crystal	symmetry	case	method	remark	result
OsAl	Pm-3m	Li on Al's site	r2SCAN meta-GGA	-	Bader charge of Li 0.83 e; magnetic moment of Li 0 μB; relaxation volume -2.2 Å³; shortest Li-Os distance 2.58 Å; shortest Li-Al distance 2.98 Å
14.4 O per nm² adsorbed on fully Cl-capped Ge(111) (one Cl on every topmost Ge)	-	removal of one surface atom as GeCl2(g), A = 1.25 nm² per surface cell	rev-vdW-DF2//r²SCAN+rVV10	not checked against measurements; a rebuilt layer, which a real surface needn't reach; an upper bound	removal energy (at the easiest site found, with any ligands taken from the surface) 1.41 eV
low-density a-InGaZnO4 (ρ = 4.75 g/cm³)	-	In atom (bonded to 5 O; 2.74 Å from the defect) at an O vacancy (charge 0; the missing O was bonded to 2 In and 1 Ga; nearest metals In at 1.5 Å, Ga at 1.7 Å, Zn at 2.5 Å, In at 2.7 Å and Ga at 3.0 Å)	r2SCAN meta-GGA	such values missed their lab check, which had only other elements; a learned potential made the glass; includes a lasting rearrangement of the glass	quadrupole coupling C_Q of ¹¹⁵In 388 MHz; field-gradient asymmetry η 0.10
2H-WSe2:Re (P63/mmc, [Re] = 5.0×10²⁰ cm⁻³, 3.12% of W sites)	-	bulk vdW solid, neutral dopant array, undoped-host lattice parameters from r2SCAN+rVV10, site point group mm2, SOC off	r²SCAN on r²SCAN+rVV10 geometries	not checked against measurements; another form is close in energy, and other methods may prefer it	band velocity relative to the undoped band's (corrected for the array's band folding, conduction band, at the level that one electron per dopant would reach) 0.92; spectral weight kept by the unfolded band (conduction band, at the level that one electron per dopant would reach) 75 %; share of the band on Re (conduction band, at the level that one electron per dopant would reach) 10 %; share of the band on the replaced atom before doping (conduction band, at the level that one electron per dopant would reach) 2.4 %